Within a mean-field microkinetic model on rev-vdW-DF2 (worse than guessing on published processes), thermal atomic layer deposition of Ir by exposing Ir(111) to (η⁵-C₅H₄Et)Ir(η⁴-1,3-C₆H₈), O<sub>2</sub> and CH<sub>3</sub>OH in that order (doses: 10 Pa for 2 s then 100 Pa for 10 s then 100 Pa for 10 s, with 5 s purges, chd: 1,3-cyclohexadiene) (remark: this model missed its lab check; the model has no sink for the precursor's carbon, so any that stays limits growth; self-limited growth) is found to have a net Ir growth per cycle at 300 °C of 0.70 atoms/nm².